First-principles data

[PBEsol+DMFT] Ni4Bi3PTe4 (No. 156): largest lasting moment of a d shell in the paramagnet = 0.045 μB, largest instantaneous moment of a d shell = 0.981 μB, mass enhancement of the quasiparticles = 1.092
[DFT-r2SCAN] NaCl-type TlI, keeping the TlAt lattice (remark: without LO-TO splitting): highest zone-center phonon frequency = 41 cm-1; vs experiment: unstrained TlI (CsCl type, Pm-3m): zone-centre TO phonon 53 cm⁻¹ (infrared absorption)